Computed values

Within r2SCAN+rVV10, the band of the antisymmetric C-H stretch of CH3 bonded to C (4 modes per cell) at the reacting site after the step O-HfCl3* + iPrOH → O-HfCl2(OiPr)* + HCl (earlier: HfCl4 binds at O-H and loses Cl as HCl) on hydroxylated α-cristobalite SiO2(101) (single silanols, 4.9 OH/nm²) (1.6 nm² cell) (remark: such values missed their lab check in r2SCAN+rVV10; the product may have lower forms) is found to have a harmonic wavenumber (intensity-weighted mean) of 3105 cm-1, an anharmonic wavenumber (Morse estimate) of 2978 cm-1 and a harmonic wavenumber with D in place of H of 2300 cm-1.